Computed values

Q: What does DFT (PBEsol) give for a niobium-for-scandium substitution in GaPtSc [P-6m2] (site fraction 1/12)?
A: The substitution energy is 1.23 eV.

Q: What does rVV10 give for CdCl2-type NiO2?
A: The volume is 10.2 Å³ per atom.